Simulation summary

According to r²SCAN+rVV10 + harmonic transition-state theory on rescaled r²SCAN geometries and vibrations, diffusion of interstitial N in Os (P63/mmc) (NH3/H2 atmosphere with 1 bar of each gas, along the fastest direction [001], extrapolated from the dilute regime assuming no compound forms) (remark: the same calculation in r2SCAN missed its lab check on diffusivities; reaching this path from the most stable site may cost more) has a log10 permeability in atoms/(m·s) at 100 °C of -45.0, a log10 permeability in atoms/(m·s) at 400 °C of -14.5 and a log10 permeability in atoms/(m·s) at 800 °C of -0.1.